crystal, case, method, remark, result
pristine surface of amorphous InGaZnO4, "In atom (bonded to 3 Cl, and to 2 O of the surface) of intact adsorbed InCl3, coverage 0.86 per nm²", PBEsol ΔSCF on r2SCAN+rVV10 geometries, "not checked against measurements; one small patch, and a learned potential made the glass", E_B(In 3d5/2) − E_B(In 3d5/2 of In bonded to 3 Cl in gas-phase InCl3) -2.16 eV
pristine bixbyite-type In2O3(111), surface In atom (bonded to 6 O; 1.1 Å below the surface's top heavy atom; one of 3 alike), HSE06 ΔSCF on r2SCAN+rVV10 geometries, -, E_B(In 3d5/2) − E_B(substrate In 3d5/2) -0.20 eV